FeN (Cmcm) was studied in r2SCAN, where its net magnetic moment equals 0.00 μB per atom.
Within r²SCAN+rVV10, SbAsTe3 (C2/m) is found to have a bulk modulus of 26 GPa.
Within r2SCAN, MgBeH4 (Pnma) is found to have a volume of 9.8 Å³ per atom.
CrMoO5 (P-1) was studied in r²SCAN+rVV10, where its formation energy equals -2.06 eV per atom.
Within r2SCAN, InVO4 (Pbcn) is found to have a computed band gap of 1.98 eV.
Ta3Mo3C (Fd-3m) was studied in r2SCAN, where its density equals 13.03 g/cm³, its energy above competing phases equals 146 meV/atom, its cohesive energy equals 7.14 eV/atom and its states at Fermi level equals 0.51 per eV per atom.
Y2Ni2S5 (Cmcm) was studied in r²SCAN+rVV10, where its net magnetic moment equals 0.00 μB per atom.
Within r2SCAN, the (211) surface of TiFeIrSi (F-43m) is found to have a surface energy of 2.30 J/m².
Within r²SCAN+rVV10, the (103) surface of Cu3CdAs4 (I-42m) (remark: perhaps lowered by a distortion) is found to have a surface energy of 0.23 J/m².
ZnHfF6 (R-3) (no spin) was studied in r2SCAN, where its volume equals 14.5 Å³ per atom.
Within r²SCAN+rVV10, the Ca2SnS4(001) surface (P-4) is found to have a surface energy of 0.51 J/m².
Within r²SCAN+rVV10, Mo2CoAs3 (Immm) is found to have a computed band gap of 0.00 eV.
Within HSE06, SnNbO3F (Cc) is found to have a volume of 14.9 Å³ per atom.
the Pt2MnGa(114) surface (I4/mmm) was studied in r2SCAN, where its surface energy equals 1.56 J/m².
Within r²SCAN+U, AuCrF3 (P1) (remark: the magnetic order is undecided) is found to have a net magnetic moment of 0.00 μB per atom.
α-HgCrO4 was studied in HSE06, where its computed least direct gap equals 3.00 eV and its computed band gap with spin-orbit coupling equals 2.94 eV.